formula, symmetry, case, method, remark, "defect formation energy of dissolved Ti, chemical potentials fixed by bulk Ti and bulk Nb [eV]"
niobium carbide, Fm-3m, Nb-site Ti (TiNb), RPBE on r2SCAN geometries, not checked against measurements; the ideal crystal is unstable in this method, -0.78